RbScO2 [P63/mmc], (11-20) slab, 4.9 Å thick film | DFT (PBE) | ionization energy: 3.00 eV
Zr2Br5Cl3 [P1] | DFT-LDA | electron effective mass: 2.70 m₀
orthorhombic TlI, isolated sheet, layer count 3 | HSE06@PBE | ionization energy: 5.49 eV [experiment: TlI (Cmcm): ionisation energy 5.6 eV (photoelectric emission)]
LaSO [Cmce], (110) slab, 10.7 Å thick film | HSE06@PBE | electron affinity (EA): 1.34 eV
PdSeS [Pca21], (100) slab, 5.7 Å thick film | DFT (PBEsol) | mean nearest-neighbor separation: 2.252 Å | separation of the film's two opposite outermost atomic planes: 4.096 Å | shortest nearest-neighbor distance: 2.184 Å
SnPbSi3Ge5 [Cm] | DFT (PBEsol) (remark: doubtful: it includes the strain energy of another functional's geometry) | ΔEf: 0.12 eV atom⁻¹
Y2O3 [R-3c], (0001) slab, 10.1 Å thick film | PET-MAD-S 1.6 (machine-learned potential) | surface formation energy: 1.65 J m-2 [experiment: Y2O3 (cubic, Ia-3): mean surface energy 1.66 J/m² (surface enthalpy)]
Al4As2PSb [Pm] | DFT (PBEsol) (remark: doubtful: it includes the strain energy of another functional's geometry) | mixing enthalpy with respect to Pmm2 Al4As3Sb and Pmm2 Al4P3Sb: 3.968 meV per atom
SiSe2 [I-42d], (110) slab, 10.6 Å thick film | DFT-LDA | theoretical minimum direct band gap: 1.878 eV
Al4As3Sb [Pmm2], neutral As-on-Sb antisite, 32-atom cell | WC | theoretical width of the largest electronic gap close to EF: 0.954 eV | theoretical energy gap between occupied and unoccupied states: 0.954 eV
YBiGa2O6 [R3] | DFT (PBE) | unit-cell parameter a: 5.520 Å | length of lattice vector c: 13.79 Å
ZrO2 [Pca21], (100) slab, 10.5 Å thick film | HSE06@PBE | theoretical bandgap energy: 5.47 eV [experiment: bulk ZrO2 (phase not stated): band gap 5.8 eV (indirect)]